First-principles data

Crystal  Space group  System  Method  Remark  Result
ZrO2: monoclinic ZrO2 with 3 O removed, in charge state +1, structure 5251a6  -  -  Ours   (PBEsol)  -  E − E_initial 0.36 eV
4H-SiC, doped with 10^20.1 cm⁻³ Al, grown at 1600 °C with anion share 1  -  -  VASP (PBEsol with hybrid band edges)  -  log₁₀ of the free-hole density n_h in cm⁻³ 17.44; acceptor transition level relative to the VBM 0.354 eV; log10 of the compensating charge concentration in cm⁻³ 18.18; supersaturation of the dopant 0.385 eV
Ru2AlSi2  P4/mmm  -  r²SCAN  -  ρ 6.79 g/cm3; signed distance to the hull of all other phases (positive above) 28 meV/atom; cohesive energy 5.78 eV/atom; N(E_F) 0.35 per eV per atom
FER-type SiO2 at 270 K and 5 bar  -  -  PBE-D3(BJ)  -  E_rel (referenced to the quartz form) 10.3 kJ/mol per T
H2P–Si–Si–F dimers  -  -  Quantum ESPRESSO (PBE, equivalent core)  -  Si 2p CLS (right atom) 1.08 eV
Cs2Cu4O3(001) surface  C2/m, #12  another cut  r2SCAN+rVV10  may be polar  surface energy 0.34 J/m2
CeHfN2  R-3m  -  r²SCAN  the magnetic order is undecided  net spin moment 0.00 μB/atom
Ga-doped Ge (10^20.2 cm⁻³) grown at 875 °C  -  -  VASP (PBEsol)  in holes, at the solubility limit  log10 doping limit (cm⁻³) 20.94
HfBe(010) surface  Cmcm, #63  -  r²SCAN  -  surface energy 1.78 J/m2
Ni2Ga2Si  P3m1, #156  -  r²SCAN  -  cell volume per atom 13.1 A^3/atom
MgO: MgO with 1 B and 1 N added, and 2 Mg and 1 O removed, in charge state −2, structure 35ee6f  -  -  Ours   (PBEsol)  -  E − E_initial -0.38 eV
threefold vacancy beside Sr in HfO2 at Δμ(O) = −1 eV  -  -  VASP (PBEsol, Makov-Payne)  -  adiabatic detrapping energy of the first captured electron 0.977 eV; U parameter of the defect centre 0.812 eV; E_B 1.79 eV
NbS2Br2  P-1, #2  -  r2SCAN+rVV10  -  net spin moment 0.00 μB/atom
ZnGa2O4  R3m, #160  neutral O vacancy (VO), O-rich  r²SCAN  -  E_f 4.90 eV
TiN: the TiN(001) surface with 1 Cl and 2 O added, and 1 N removed, structure 1024c0  -  -  Ours   (PBEsol)  -  E − E_initial -0.26 eV
TiMoRu2P2  P21/m, #11  -  r²SCAN  the magnetic order is undecided  largest site-resolved magnetic moment 0.45 μB; spontaneous magnetization 0.06 T; unsigned degree of spin polarisation at E_F 16 %; magnetic energy difference ΔE = E_other − E_FM (lowest-energy other order) 6 meV per magnetic atom